{"compound": "wurtzite ZnO", "system": "Bi_{Zn} defect, charge +1, atom: Zn with 4 O at 1.94 to 2.00 Å, 3.3 Å from the defect", "method": "PBEsol ΔSCF on r²SCAN geometries", "remark": "such values missed their lab check, which had only other elements", "E_B(Zn 2p) − E_B(Zn 2p, perfect crystal) [eV]": 0.49}
{"compound": "Si–O scission (cluster: Si(OSiH₃)₂(CH₃)-OSiH₃, model for: low-k OSG, etchant: NH₃, solvent: water)", "system": "extra explicit waters: 3, etchant: 1 M, mechanism: associative", "method": "ωB97M-V/C-PCM//B3LYP-D4", "remark": "this method missed its lab check", "maximum Gibbs energy rise from the reactants or any minimum to a later transition state at 25 °C [kJ mol⁻¹]": 143.1, "log10(k_Eyring/s⁻¹) per bond at 25 °C with 1 mol/L etchant": -12.3}
{"compound": "Si₂Cl₆ adsorbed on hydroxylated rutile SnO₂(110), with 4.7 terminal OH and 4.7 bridging OH per nm²", "system": "molecularly adsorbed at 0.78 per nm²", "method": "r²SCAN+rVV10", "remark": "at best metastable, as a reacted form is lower in r2SCAN+rVV10", "surface deformation energy [eV]": 0.04, "adsorbate deformation energy [eV]": 0.10, "interaction energy between the distorted adsorbate and distorted surface [eV]": -0.77, "nonlocal correlation contribution to the adsorption energy (dispersion) [eV]": -0.49}
{"compound": "gaseous PtI3", "system": "name: platinum triiodide", "method": "binary-encounter-Bethe (BEB) theory on Hartree-Fock orbitals with an ωB97M-V threshold", "remark": "not checked against measurements; Hartree-Fock's electronic state may differ from DFT's", "peak total electron-impact ionisation cross-section [Å²]": 19.7, "electron energy E_max at peak ionization cross section [eV]": 60}
{"compound": "monoclinic ZrO₂", "space_group": "P2₁/c", "system": "H interstitial migration, path: the lowest for long-range travel within one plane, charge -1", "method": "PBEsol", "remark": "not checked against measurements", "migration energy barrier [eV]": 1.44, "migration volume ΔV_m = ∂E_m/∂P [Å3]": -1.3, "∂E_m/∂ε_biax in the (001) plane, tensile strain positive [meV/%]": -6, "change in migration barrier per unit tensile strain, uniaxial stress along [100] [meV/%]": 39}
{"compound": "Ga in place of one Co atom 0.1 Å below the Co/Si-terminated CoSi(100) surface", "method": "rev-vdW-DF2", "remark": "this method missed its lab check on pure metals; the clean slab may be magnetic", "substitutional formation energy E_f (μ_Ga from gaseous GaH₃ minus 3/2 H₂, μ_Co from ferromagnetic solid Co) [eV]": -1.16}
{"compound": "Ba-Al compound Ba₇Al₁₃", "space_group": "P3̄m1", "method": "r2SCAN", "lattice constant a [Å]": 6.042, "c lattice constant [Å]": 17.257, "experimental value": "a = 6.099, c = 17.269 Å (single crystal, X-ray diffraction)"}
{"compound": "wurtzite AlN", "system": "Mg_{Al} defect, charge 0, spin 1/2, about C3v symmetry, nucleus: Al with 4 N at 1.84 to 1.91 Å, 3.78 Å from the atom with the most spin, mean of 6 alike", "method": "r²SCAN on HSE06 geometries", "net spin within the atom's Voronoi cell [electrons]": -0.001}
{"compound": "amorphous oxide with a metal composition of In:Ga:Zn = 5:1:6", "system": "In atom (bonded to 5 O and 1 H; to 5 O without the defect; 1.96 Å from the defect) at interstitial H (charge -1; as H on metal; nearest metals Zn at 1.7 Å, In at 2.0 Å, In at 2.8 Å, In at 3.0 Å and Zn at 3.1 Å)", "method": "LAK on r²SCAN geometries", "remark": "such values missed their lab check, which had only other elements; a learned potential made the glass; usually not the lowest form at this charge", "¹¹⁵In nuclear quadrupole coupling constant (C_Q) [MHz]": 191}
{"compound": "decomposition SiCl₂I₂* → SiCl₂I* + I* over Si-terminated IrSi(011), indexed with b < a < c", "method": "RPBE//rev-vdW-DF2", "remark": "DFT didn't follow the whole path", "apparent activation barrier, referenced to the gas-phase reactant [eV]": 0.48}
{"compound": "monoclinic HfO₂", "space_group": "P2₁/c", "system": "As_{Hf} defect, charge 0, spin 1/2, about C1 symmetry, nucleus: O with 3 Hf at 2.13 to 2.23 Å and 1 As at 2.28 Å, 2.28 Å from the atom with the most spin", "method": "r²SCAN on HSE06 geometries", "remark": "this charge is never the stable one", "¹⁷O quadrupolar coupling constant C_Q [MHz]": -2.47, "net spin within the atom's Voronoi cell [electrons]": 0.128}
{"compound": "ScCp2Cl adsorbed on Sc/Si-terminated ScSi(010) (axes c < a < b)", "method": "optB88-vdW//rev-vdW-DF2", "remark": "the same calculation in rev-vdW-DF2 missed its lab check on binding energies", "adsorption Gibbs free energy ΔG_ads(T, p) at T = 200 °C and p = 10 Pa, harmonic approximation [eV]": -1.17, "adsorption Gibbs free energy ΔG_ads(T, p) at T = 300 °C and p = 10 Pa, harmonic approximation [eV]": -0.88, "adsorption Gibbs free energy ΔG_ads(T, p) at T = 400 °C and p = 10 Pa, harmonic approximation [eV]": -0.59}
{"compound": "decomposition of surface-bound MoOF₄ to surface-bound MoF₄ and O on Mo(110) already carrying 8.0 O adatoms per nm²", "system": "A = 1.12 nm²", "method": "optB88-vdW//rev-vdW-DF2", "remark": "this method puts whole depositions too far uphill; the layer rearranges into a higher form than its reference, and a lower one may exist", "ΔE_rxn (species adsorbed separately) [eV]": -0.67}
{"compound": "gaseous Si(OH)(OEt)", "system": "name: ethoxo(hydroxo)silicon", "method": "ωB97M-V without VV10//ωB97X-D3(BJ)", "dipole moment μ [D]": 1.44}
{"compound": "reaction SiH₂(GeH₃)-GeH₃ + HF + HCl (aq, Si-Ge cleavage, SiGe cluster model)", "system": "3 additional explicit water molecules, 1 M preassociated etchant, direct pathway without adduct formation", "method": "ωB97M-V/SMD//B3LYP-D4", "remark": "this method missed its lab check; ωB97M-V's barriers for Ge and SiGe are far above those from measured etch rates", "gas-phase electronic contribution to the activation free energy at 25 °C [kJ mol⁻¹]": 88.5, "continuum solvation term of the activation Gibbs energy ΔG‡ at 25 °C [kJ mol⁻¹]": -29.6, "ZPE contribution to ΔG‡ at 25 °C [kJ mol⁻¹]": 5.7, "thermal enthalpy contribution to the Gibbs free energy of activation at 25 °C [kJ mol⁻¹]": 2.4, "entropic contribution (−TΔS‡) to the Gibbs free energy of activation at 25 °C [kJ mol⁻¹]": 49.0}
{"compound": "the gas-phase ion-pair formation e⁻ + HfCl3(NHMe) → HfCl2(NHMe)⁺ + Cl⁻ + e⁻", "method": "ωB97M-V//ωB97X-D3(BJ)", "remark": "not checked against measurements", "thermodynamic energy threshold E_thr at 0 K [eV]": 8.64}
{"compound": "gas-phase reaction AlF3 + H2O → AlF2(OH) + HF", "method": "ωB97M(2)//PBE0-D3(BJ)", "remark": "not checked against measurements", "ΔH(298 K) of reaction [kJ mol⁻¹]": 38.1}
{"compound": "Y(SiH₃)Cl₂ → Y(SiH₃)Cl + Cl (gas phase)", "method": "ωB97M-V//ωB97X-D3(BJ)", "remark": "not checked against measurements", "BDE(0 K) [eV]": 5.42}
{"compound": "polar o-ZrO₂ with 3.12% of the cations replaced by Mg and 1.56% of the O sites left vacant as compensation", "system": "+2% biaxial strain relative to the polar phase's (001) plane, lowest-energy orientation for this phase, one Zr₃₁MgO₆₃ SQS cell", "method": "r2SCAN", "remark": "not checked against measurements", "total energy difference with respect to the Pca2_1 ferroelectric film [meV per formula unit]": -13.3}
{"compound": "a-SiO₂ with an OH site density of 4.1 sites/nm²", "system": "tricarbonyl(trimethylenemethane)ruthenium adsorbed on a full inhibitor layer of trimethoxy(phenyl)silane (bound by SiPh(OMe)3 + H* → SiC8H11O2* + CH4O; 2.1 per nm²), less one molecule per cell,, cell footprint 1.45 nm², gas pressure set to 10 Pa", "method": "transition-state theory on optB88-vdW//r²SCAN+rVV10", "remark": "not checked against measurements; one patch of a glass that a learned potential made; the reference layer relaxed to a lower form; the slab has a lower form; with estimated vibrations", "log10 θ_eq of the intact molecule at 250 °C, neglecting reactions": -4.9}
{"compound": "Ti at the coincidence interface of Rh(111) with Ta-terminated WC-type TaN(0001)", "system": "one solute atom per 1.00 nm², matched at 16:13 surface cells, rotated by 13.9°, TaN strained by 1.5% and 1.5%", "method": "r2SCAN", "remark": "this method missed its lab check; an idealized interface, with no sites tried inside the TaN; the host has moments that may be an artifact; the conductor would break within itself first", "Rice-Wang change in work of separation per solute atom, solute on the TaN fracture surface (negative if embrittling) [eV]": 2.00, "solute effect on work of separation, ΔW_sep per unit area, solute on the TaN cleavage surface [J m⁻²]": 0.32}
{"compound": "hydroxylated β-Ga2O3(010), with 5.8 terminal OH and 5.8 bridging OH per nm²", "system": "surface Ga atom (bonded to 5 O, and to N of the adsorbate; 1.7 Å below the adsorbate-free surface's top heavy atom) beside the adsorbed product of the step O-H* + Hf(NMe2)4 → O-Hf(NMe2)3* + HNMe2, coverage 0.73 per nm²", "method": "r²SCAN ΔSCF on r²SCAN+rVV10 geometries", "remark": "its lab check passed, but had no case like this; its calibration, in a metal, may not carry over; the product may have lower forms", "Ga 2p3/2 core-level binding energy (CLBE, from the surface's pre-adsorption vacuum level, aligned to one measured peak) [eV]": 1122.07}
{"compound": "α-Al₂O₃", "system": "Zr_{Al}–Hᵢ complex, charge -1, C3 symmetry, atom: the defect's H, with 1 Al, 1 Zr and 2 O as neighbours", "method": "r2SCAN", "single-atom spring constant k_max along the stiffest direction with all other atoms clamped [eV/Å²]": 19.7, "intermediate principal value of the onsite force-constant tensor Φ_ii (all other atoms clamped) [eV/Å²]": 5.06, "on-site force constant along the softest direction (all other atoms fixed) [eV/Å²]": 4.96, "harmonic ZPE(H) − ZPE(D) [meV]": 83}
{"compound": "clean ruthenium (0001) versus OH-terminated amorphous SiO₂ (4.1 OH/nm²)", "system": "initial uptake of tricarbonyl(1,3-cyclohexadiene)ruthenium after the inhibitor butanal (100 Pa; a full layer wherever it stays), 10 Pa precursor partial pressure", "method": "transition-state theory on r²SCAN+rVV10 (no better than guessing on published processes)", "remark": "this method missed its lab check on sticking probabilities; first steps on ideal surfaces, not a film's selectivity; one patch of a glass that a learned potential made; the limits are for a further step that takes 1 s or no time; the slab has a lower form; this approach missed its lab check on selectivity; uptake on Ru(0001) may be too high; uptake on SiO2 may be too low", "lower limit of log10 r_uptake(Ru(0001)) − log10 r_uptake(SiO₂) at 150 °C": -9.2, "lower limit of log10 r_uptake(Ru(0001)) − log10 r_uptake(SiO₂) at 250 °C": -7.9, "lower limit of log10 r_uptake(Ru(0001)) − log10 r_uptake(SiO₂) at 350 °C": -7.0, "upper bound of log_10(r_Ru(0001)/r_SiO₂), r = uptake rate, at 150 °C": -1.4, "upper bound of log_10(r_Ru(0001)/r_SiO₂), r = uptake rate, at 250 °C": 0.8, "upper bound of log_10(r_Ru(0001)/r_SiO₂), r = uptake rate, at 350 °C": 0.1}
{"compound": "zinc blende GaP", "space_group": "F4̄3m", "system": "Hᵢ defect", "method": "r2SCAN", "distance between H and its nearest neighbor P in the +1 charge state [Å]": 1.40, "distance between H and its nearest neighbor Ga in the -1 charge state [Å]": 1.70}
{"compound": "(110) facet of CoSi₂, Co/Si-terminated, with adsorbed SiH₃", "system": "A = 1.21 nm²", "method": "rev-vdW-DF2", "surface work function at 0.8 adsorbates/nm² [eV]": 4.92, "mean Bader partial charge summed over each adsorbate, at 0.8 adsorbates per square nanometer [e]": 0.01, "surface work function at 2.5 adsorbates/nm² [eV]": 4.67, "mean Bader partial charge summed over each adsorbate, at 2.5 adsorbates per square nanometer [e]": 0.00, "surface work function at 3.3 adsorbates/nm² [eV]": 4.58, "mean Bader partial charge summed over each adsorbate, at 3.3 adsorbates per square nanometer [e]": 0.00}
{"compound": "a bilayer of H-WSTe (Te-W-S from the bottom) on WSe2 in AbA AbA stacking", "system": "sites lettered from the bottom, anions in capitals, strained to a common lattice", "method": "optB86b-vdW", "remark": "not checked against measurements; sensitive to the choice of valence shells", "total energy relative to the AbA BcB configuration [meV per unit cell]": 64.72, "van der Waals gap (distance between facing atomic planes) [Å]": 3.967}
{"compound": "reaction IrF₂Cl⁺(g) → IrF₂(g) + Cl⁺(g)", "method": "ωB97M-V//ωB97X-D3(BJ)", "remark": "not checked against measurements; a ground state's spin is unsure", "energy of dissociation at 0 K [eV]": 4.88}
{"compound": "gaseous In(NHMe)3", "system": "name: tris(methylamido)indium", "method": "binary-encounter-Bethe (BEB) theory on Hartree-Fock orbitals with an ωB97M-V threshold", "remark": "not checked against measurements", "total EI cross section (10 eV) [Å²]": 0.683, "total EI cross section (12 eV) [Å²]": 1.62, "total EI cross section (15 eV) [Å²]": 3.39, "total EI cross section (20 eV) [Å²]": 7.43, "total EI cross section (30 eV) [Å²]": 13.4, "total EI cross section (50 eV) [Å²]": 18.7}
{"compound": "gas-phase reaction TeH(OMe) → Te + MeOH", "method": "CCSD(T)//PBE0-D3(BJ)", "remark": "not checked against measurements; the products need a change of spin", "enthalpy of activation at 298 K (one step) [kJ mol⁻¹]": 154.7}
{"compound": "W-site-doped 2H-WSe₂ (P63/mmc) with an atomic ratio Nb/(W + Nb) of 2% (3.2×10²⁰ cm⁻³)", "system": "bulk layered material, neutral dopants in a periodic supercell, r2SCAN+rVV10 lattice constants of the pristine host", "method": "r²SCAN on r²SCAN+rVV10 geometries", "remark": "the same calculation in HSE06 missed its lab check", "rigid-band optical mass change on switching on spin-orbit coupling (undoped host at the same hole concentration) [%]": -13}
{"compound": "AlB2-type TaB₂", "method": "r²SCAN+SOC + Boltzmann transport", "remark": "the same calculation in r2SCAN missed its lab check; the phonons aren't converged", "ρ_a(295 K), phonon-limited [micro-ohm cm]": 13.0, "ρ_c(295 K), phonon-limited [micro-ohm cm]": 12.2, "ρ_ph,avg at 295 K (average over directions) [micro-ohm cm]": 12.7}